DFT results

When InGa<sub>3</sub>As<sub>4</sub> (Amm2) (+4.5% biaxial strain in the (001) plane, other dimensions held) is calculated with SevenNet-0 (machine-learned potential), the elastic strain energy is 32.76 meV/atom and the average of the two in-plane principal stresses (tension taken as positive) is 4.212 GPa. We ran revPBE on a freestanding sheet of ZnBi<sub>2</sub>Te<sub>4</sub> (+1.2% biaxial strain in its plane) (remark: doubtful) and found that its average electron effective mass is 0.08 m₀.